{"formula": "Cd2Ge2AsP3", "sg": "No. 5", "case": "gap: HSE06, wavelength: 589, thickness: 500", "xc": "r2SCAN with independent particles and HSE06's gap, at long wavelengths", "index of refraction n(λ → ∞) at the independent-particle level": 3.27, "zero-frequency birefringence at the independent-particle level": 0.025}
{"formula": "Gd11Al20SbO48", "sg": "No. 22", "case": "gap: HSE06, wavelength: 589, thickness: 500", "xc": "r2SCAN with independent particles and HSE06's gap, at long wavelengths", "index of refraction n(λ → ∞) at the independent-particle level": 1.88, "zero-frequency birefringence at the independent-particle level": 0.002}
{"formula": "Nd2PdO4", "sg": "No. 64", "case": "gap: HSE06, wavelength: 589, thickness: 500", "xc": "r2SCAN with independent particles and HSE06's gap, at long wavelengths", "index of refraction n(λ → ∞) at the independent-particle level": 2.42, "zero-frequency birefringence at the independent-particle level": 0.504}
{"formula": "BaAg2SnS4", "sg": "No. 23", "case": "gap: HSE06, wavelength: 589, thickness: 500", "xc": "r2SCAN with independent particles and HSE06's gap, at long wavelengths", "index of refraction n(λ → ∞) at the independent-particle level": 2.41, "zero-frequency birefringence at the independent-particle level": 0.139}
{"formula": "tetragonal zirconium oxysulfide", "case": "gap: HSE06, wavelength: 589, thickness: 500", "xc": "r2SCAN with independent particles and HSE06's gap, at long wavelengths", "index of refraction n(λ → ∞) at the independent-particle level": 2.94, "zero-frequency birefringence at the independent-particle level": 0.048}
{"formula": "Ag2GeS3", "sg": "Cmc21", "case": "gap: HSE06, wavelength: 589, thickness: 500", "xc": "r2SCAN with independent particles and HSE06's gap, at long wavelengths", "index of refraction n(λ → ∞) at the independent-particle level": 2.59, "zero-frequency birefringence at the independent-particle level": 0.074}
{"formula": "Re3Se4Cl", "sg": "No. 2", "case": "gap: G0W0, wavelength: 589, thickness: 500", "xc": "r2SCAN+rVV10 with independent particles and G0W0's gap, at long wavelengths", "index of refraction n(λ → ∞) at the independent-particle level": 3.26, "zero-frequency birefringence at the independent-particle level": 0.221}
{"formula": "ordered Hg0.25Zn0.75Te", "sg": "No. 31", "case": "gap: HSE06, wavelength: 589, thickness: 500", "xc": "r2SCAN with independent particles and HSE06's gap, at long wavelengths", "index of refraction n(λ → ∞) at the independent-particle level": 2.83, "zero-frequency birefringence at the independent-particle level": 0.035}
{"formula": "calcium pyrovanadate", "sg": "No. 2", "case": "gap: HSE06, wavelength: 589, thickness: 500", "xc": "r2SCAN with independent particles and HSE06's gap, at long wavelengths", "index of refraction n(λ → ∞) at the independent-particle level": 1.99, "zero-frequency birefringence at the independent-particle level": 0.089}
{"formula": "Ag2In2SeS3", "sg": "No. 5", "case": "gap: HSE06, wavelength: 589, thickness: 500", "xc": "r2SCAN with independent particles and HSE06's gap, at long wavelengths", "index of refraction n(λ → ∞) at the independent-particle level": 2.53, "zero-frequency birefringence at the independent-particle level": 0.042}
{"formula": "Y3VO6", "sg": "No. 36", "case": "gap: HSE06, wavelength: 589, thickness: 500", "xc": "r2SCAN+U with independent particles and HSE06's gap, at long wavelengths", "index of refraction n(λ → ∞) at the independent-particle level": 1.96, "zero-frequency birefringence at the independent-particle level": 0.052}
{"formula": "pyrite-type CdSe2", "case": "gap: HSE06, wavelength: 589, thickness: 500", "xc": "r2SCAN+rVV10 with independent particles and HSE06's gap, at long wavelengths", "index of refraction n(λ → ∞) at the independent-particle level": 2.90, "zero-frequency birefringence at the independent-particle level": 0.000}
{"formula": "orthorhombic Y2TiO5", "case": "gap: HSE06, wavelength: 589, thickness: 500", "xc": "r2SCAN with independent particles and HSE06's gap, at long wavelengths", "index of refraction n(λ → ∞) at the independent-particle level": 1.96, "zero-frequency birefringence at the independent-particle level": 0.015}
{"formula": "LaNiB3O7", "sg": "No. 67", "case": "gap: HSE06, wavelength: 589, thickness: 500", "xc": "r2SCAN+U with independent particles and HSE06's gap, at long wavelengths", "index of refraction n(λ → ∞) at the independent-particle level": 1.85, "zero-frequency birefringence at the independent-particle level": 0.025}
{"formula": "Ti16Sn8O47Se", "sg": "Cm", "case": "gap: own, wavelength: 589, thickness: 500", "xc": "r2SCAN with independent particles and r2SCANh's gap, at long wavelengths", "index of refraction n(λ → ∞) at the independent-particle level": 2.36, "zero-frequency birefringence at the independent-particle level": 0.162}
{"formula": "ScVO3", "sg": "No. 73", "case": "gap: HSE06, wavelength: 589, thickness: 500", "xc": "r2SCAN+U with independent particles and HSE06's gap, at long wavelengths", "index of refraction n(λ → ∞) at the independent-particle level": 2.09, "zero-frequency birefringence at the independent-particle level": 0.052}